Calculated properties

We ran r²SCAN+rVV10 on TiAs₂Te₆ [C2/m] and found that its N_3d(E_F) of Ti in states/(eV·Ti atom) is 0.45, its N_4s(E_F) of As in states/(eV·As atom) is 0.096, its N_4p(E_F) of As in states/(eV·As atom) is 0.086, its N_5s(E_F) of Te in states/(eV·Te atom) is 0.008 and its N_5p(E_F) of Te in states/(eV·Te atom) is 0.52. When Ti₆TaIn [R3̄m] is calculated with r²SCAN, the unscreened Drude ħω_p is 2.46 eV, the lowest of the three principal unscreened plasma energies is 2.22 eV, the energy of the lowest plasmon mode is 17.26 eV, the α_s (opaque sample) is 45 %, the visible light transmittance of a 10 nm film is 26 % and the hyperbolic bandwidth is 0.00 eV. When spinel MnIn₂O₄ is calculated with r²SCAN+U, the shear elastic modulus is 55.1 GPa, the modulus of elasticity is 147 GPa, the Poisson's ratio σ is 0.34, the crystallographic density D_x is 6.25 g cm⁻³, the inverse volume compressibility is 149 GPa and the Ranganathan–Ostoja-Starzewski anisotropy index is 0.28. We ran r²SCAN on RhPtCuGa [F4̄3m] and found that its volume is 13.4 A^3/atom. We ran r²SCAN+rVV10 on Y8GaGe3Te4 [R-3m] and found that its magnetization is 0.010 T and its spin polarization at the Fermi level is -19 %. When BaIrPd₂In₄ [R3̄m] is calculated with r²SCAN, the shear elastic modulus is 30.2 GPa, the modulus of elasticity is 79.1 GPa, the Poisson's ratio σ is 0.31, the crystallographic density D_x is 8.92 g cm⁻³, the inverse volume compressibility is 64.9 GPa and the Ranganathan–Ostoja-Starzewski anisotropy index is 2.4. When Sr₃CoON₂ [P4/mmm] is calculated with r²SCAN, the shear elastic modulus is 47.1 GPa, the modulus of elasticity is 118 GPa, the Poisson's ratio σ is 0.25, the crystallographic density D_x is 4.78 g cm⁻³, the inverse volume compressibility is 79.2 GPa and the Ranganathan–Ostoja-Starzewski anisotropy index is 0.25. When Ta₂MoGa [P4/mmm] is calculated with r²SCAN, the E_f is -0.20 eV atom⁻¹.